DFT results

With ωB97X-D3(BJ), we obtain for the pre-reaction complex of the gas-phase protolysis Hf(CH3O)3F + CH3OH → Hf(CH3O)4 + HF (multiplicity: singlet) a Hf-F distance (bond that the reaction breaks) of 1.95 Å, a Hf-F Mayer bond order (bond that the reaction breaks) of 0.88, a H-O distance (bond that the reaction breaks) of 0.97 Å, a H-O Mayer bond order (bond that the reaction breaks) of 0.92, a Hf-O distance (bond that the reaction forms) of 2.38 Å and a Hf-O Mayer bond order (bond that the reaction forms) of 0.29.
With B3LYP-D4/C-PCM, we obtain for the second transition state in the aqueous cleavage of the Hf-O bond of Hf(OH)3-OTi(OH)3 (a cluster model of doped or mixed HfO2) by HF2⁻ (3 further explicit waters, etchant at 1 mol/L, a path on which the metal first binds the new group; at this point: Hf-F forms) a Hf-F distance (forming bond) of 2.789 Å.